Q: What does DFT (PBEsol) give for hexagonal Au₃Nb₄ (P6/mmm, hexagonal)?
A: The cell volume per atom is 17 Å^3/atom.

Q: What does DFT (PBEsol) give for ScCu2GaO4 (P-3m1)?
A: The cell volume per atom is 12 Å^3/atom.